DFT results

Task: estimate the DFT (LDA) result for the (110) surface of In2Si2O7 (space group C2/m) (5.1 Å film).
Answer: surface energy γ 1.18 J m-2

Task: estimate the DFT (LDA) result for the (100) surface of Au4O3S3 (space group C2) (8.6 Å film).
Answer: surface energy γ 1.24 J m-2

Task: estimate the PET-OMat-S (machine-learned potential) result for Ta$_{2}$O$_{5}$(010) surface (space group No. 65) (6.6 Å film).
Answer: surface energy γ 0.65 J m-2

Task: estimate the Stillinger-Weber (force field) result for the (110) surface of tiemannite (HgSe) (6.7 Å film).
Answer: surface energy γ 0.53 J m-2

Task: estimate the MACE-MPA-0 (machine-learned potential) result for TaNbC$_{2}$(11-20) surface (space group No. 166) (4.7 Å film).
Answer: surface energy γ 2.79 J m-2

Q: What does DFT-PBE give for CdCaAsCl(11-20) surface (space group No. 187) (4.7 Å film)?
A: The surface energy γ is 0.15 J m-2.

Q: What does PBEsol+D3(BJ) give for Au(111) surface (space group No. 225) (14.1 Å film) (remark: doubtful: it includes the strain energy of another functional's geometry)?
A: The surface energy γ is 1.76 J m-2.
Measurements on Au (fcc, Fm-3m) find a mean surface energy of 1.4 J/m².

Task: estimate the DFT-PBE result for zinc-blende InSb(110) surface (14.1 Å film).
Answer: surface energy γ 0.35 J m-2

Task: estimate the DFT-PBE result for the (11-20) surface of wurtzite AlSb (space group P63mc) (6.6 Å film).
Answer: surface energy γ 0.51 J m-2

Q: What does SevenNet-0 (machine-learned potential) give for the (001) surface of orthorhombic BaI2 (space group Pnma) (5.3 Å film)?
A: The surface energy γ is 0.02 J m-2.

Task: estimate the DFT (LDA) result for ZrN(10-10) surface (space group No. 194) (11.0 Å film) (remark: doubtful: it includes the strain energy of another functional's geometry).
Answer: surface energy γ 2.02 J m-2

Q: What does DFT (LDA) give for Al$_{2}$NP(11-20) surface (space group No. 156) (3.5 Å film)?
A: The surface energy γ is 0.58 J m-2.